Calculated properties

Experiment gives MgCN2 (R-3m) a formation enthalpy of -61 kcal/mol (298 K).
Q: What does DFT-r2SCAN give for magnesium cyanamide [R-3m, no. 166]?
A: The heat of formation is -0.78 eV/atom.